Simulation summary

| crystal | space group | system | functional | remark | result | measured |
|---|---|---|---|---|---|---|
| HgV | Pm-3m, No. 221 | - | LDA+SOC | not the ground state; doubtful: it includes the strain energy of another functional's geometry | energy relative to the P21/m structure 217.9 meV/atom | - |
| C11H13ClN2O | P-1, No. 2 | +0.5% [100] uniaxial strain | r2SCAN+D4 | doubtful | electron effective mass 5.23 electron masses | - |
| corundum-type O3V2 | - | - | AM05 | - | density of states within about 0.2 eV of the Fermi level 0.713 states/eV per atom; spin polarisation near the Fermi level 55.89 %; largest spin moment on one atom 1.154 μB | ordered moment = 1.2 μB (for V) |
| Cl4KTl | I41/a, No. 88 | - | HSE06 | - | calculated band gap 3.87 eV | - |
| ordered Zr0.5Ti0.5O2 | C2/m, No. 12 | - | r2SCAN | - | volume 13.0 Å³ per atom | - |
| Al4TeSe2S | P3m1 | - | SevenNet-l3i5+D3(BJ) (machine-learned potential) | - | lowest optical phonon at the zone centre (negative if imaginary) 17.27 cm⁻¹ | - |
| AuCu9Sn2 | P4/mmm, No. 123 | in the Pd9AuSn2 lattice | PET-OMat-S (machine-learned potential) | - | elastic constant C44 16.72 GPa; Poisson's ratio (Hill average) 0.345; longitudinal speed of sound in a polycrystal 2.698 km/s; transverse speed of sound in a polycrystal 1.313 km/s; elastic Debye temperature 173.3 K | - |
| Co9Hf2Ta | R-3m, No. 166 | +2.25% biaxial strain parallel to (0001) | LAK | - | calculated band gap 0.00 eV | - |
| Co7Rh | Imm2, No. 44 | - | PBEsol | - | magnetic moment 1.47 μB per atom | - |
| Fe2Si | P-3m1 | +1.6% uniaxial strain along [0001], other dimensions held | HSE12 | - | magnetic moment 1.59 μB per atom | - |
| Al4CO4 | Cmc21, No. 36 | -0.5% [100] uniaxial strain | r2SCANh | - | onset of strong absorption (10 per μm) 5.972 eV; reflectance at 589 nm 7.618 %; refractive index at 589 nm 1.762; extinction coefficient at 589 nm 0.000; refractive index at 193 nm 2.162; extinction coefficient at 193 nm 0.181 | unstrained Al4CO4 (orthorhombic): refractive index = 1.985 (at 589 nm, least principal value) |
| AuRhTa | I4mm, No. 107 | -1.2% biaxial strain parallel to (001) | r2SCAN | - | volume 16.1 Å³ per atom | - |